Simulation summary

formula & space group & case & theory & remark & surface energy per unit area [J/m²] \\
\hline
PtPdTe2Se2(010) slab & P2_1/c & 6.5 Å film & LDA & doubtful: it includes the strain energy of another functional's geometry & 0.7 \\
Rb2LiRhBr6(10-10) slab & P-3m1 & 18.9 Å film & HSE12s+SOC & doubtful: it includes the strain energy of another functional's geometry & 0.1 \\
V2Sn(101) slab & I4/mmm & 9.1 Å film & MACE-MPA-0 (machine-learned potential) & - & 1.7 \\
Au4Ag3(110) slab & Immm & 11.7 Å film & PBEsol & - & 1.0 \\
La2LuScO6(11-20) slab & P3m1 & 3.7 Å film & SevenNet-l3i5+D3(BJ) (machine-learned potential) & - & 0.9 \\
Al6P5Sb(100) slab & C2 & 5.9 Å film & HISS & doubtful: it includes the strain energy of another functional's geometry & 1.1 \\
SrScAgSSe2(110) slab & Cmcm & 7.7 Å film & PET-OMat-S (machine-learned potential) & - & 0.4 \\
Rb2PdBr4Cl2(101) slab & I4/mmm & 5.9 Å film & rev-vdW-DF2 & doubtful: it includes the strain energy of another functional's geometry & 0.2 \\
Y2SiS(101) slab & I4_1/amd & 10.1 Å film & LDA & doubtful: it includes the strain energy of another functional's geometry & 1.4 \\
Cr2Mn(0001) slab & P-3m1 & 12.2 Å film & r2SCAN+rVV10 & doubtful & 3.9 \\
ordered RbCl0.8I0.2(110) slab & I4/mmm & 10.1 Å film & vdW-DF-cx & doubtful: it includes the strain energy of another functional's geometry & 0.2 \\
YbFe2Ge2(100) slab & I4/mmm & 5.8 Å film & r2SCAN & doubtful: it includes the strain energy of another functional's geometry & 1.5 \\